r²SCAN+rVV10 predicts that Bi2Sr9Te6 (No. 36) has a magnetic moment of 0.00 Bohr magnetons per atom.

HSE06 hybrid DFT predicts that WLaBaLiO6 (No. 159) has a magnetic moment of 0.00 Bohr magnetons per atom.

r2SCAN meta-GGA gives Cd2Hf3N2 (No. 166) a magnetic moment of 0.00 Bohr magnetons per atom.

r2SCAN meta-GGA predicts that Sc2Ba3O5F2 (No. 139) has a magnetic moment of 0.00 Bohr magnetons per atom.

optB86b-vdW predicts that germanium monosulfide (No. 159) has a magnetic moment of 0.00 Bohr magnetons per atom.

r2SCAN meta-GGA gives IrSiAsP (No. 14) a magnetic moment of 0.00 Bohr magnetons per atom.

r2SCAN meta-GGA predicts that Si3C3H4 (No. 44) has a magnetic moment of 0.00 Bohr magnetons per atom.

r2SCAN meta-GGA gives Ti3Si2 (No. 194) (remark: the magnetic order is undecided) a magnetic moment of 0.00 Bohr magnetons per atom.

r²SCAN+D4 predicts that Bi2Sc3I2 (No. 166) has a magnetic moment of 0.00 Bohr magnetons per atom.

r2SCAN meta-GGA gives NiRu2Al3 (P-3m1) a magnetic moment of 0.00 Bohr magnetons per atom.

r2SCAN meta-GGA gives Hg3Bi (P4/mmm) a magnetic moment of 0.00 Bohr magnetons per atom.

r²SCAN+rVV10 gives GaTeCl (No. 62) a magnetic moment of 0.00 Bohr magnetons per atom.

r²SCAN+rVV10 predicts that ordered Sn0.5Ge0.5Se (No. 160) has a magnetic moment of 0.00 Bohr magnetons per atom.

r2SCAN meta-GGA gives Zn2Os3B2 (No. 194) a magnetic moment of 0.00 Bohr magnetons per atom.

r2SCAN meta-GGA gives VFeCuB6 (P63/mmc) a magnetic moment of 0.33 Bohr magnetons per atom.

r2SCAN meta-GGA predicts that IrRhP (No. 225) has a magnetic moment of 0.00 Bohr magnetons per atom.